the reaction Ru(EtCp)(dmpd)* + O* → Ru(CH3C(CH)CHC(CH2)CH3)(EtCp)* + OH* on Ru(10-15), dmpd: 2,4-dimethylpentadienyl | RPBE//rev-vdW-DF2 (remark: a lower minimum lies just before the saddle) | activation energy Ea (reference: reactants adsorbed separately): 0.82 eV
cyclo[C(CC)CHCH(O)CHCHCH]_ad + O_ad → cyclo[C(CC)CCH(O)CHCHCH]_ad + OH_ad on the (111) surface of Mo | rev-vdW-DF2 (remark: this method missed its lab check) | activation energy Ea (reference: reactants adsorbed separately): 1.53 eV